Hf5Al3N in P63/mcm, point defect Vac_N×, N-rich growth conditions / DFT-r2SCAN / formation energy 3.59 eV
Ca4Os6O19 in I23 / DFT-r2SCAN / shear modulus 50 GPa / Young's modulus 133 GPa